Within PW91, an ultrathin sheet of MoSe2 (biaxial in-plane strain ε = +3%) is found to have a computed VBM–CBM gap of 1.29 eV.
Within MACE-MPA-0 (machine-learned potential), rhombohedral TaMoC2 [R-3m, no. 166] is found to have an atomic volume of 10.9 A^3/atom.